DFT results

## Li$_2$Ti$_7$Nb$_6$O$_{30}$ (space group No. 143)
DFT-HSE06 results
computed smallest valence-to-conduction band separation at the same k-point: 3.93 eV
computed E$_g$ (with SOC): 3.92 eV
mass density: 4.35 g cm⁻³
ΔE vs. competing phases: 59 meV per atom

## SrYScTe4 (space group P2/m)
DFT-HSE06 results
computed smallest valence-to-conduction band separation at the same k-point: 1.08 eV
computed E$_g$ (with SOC): 0.79 eV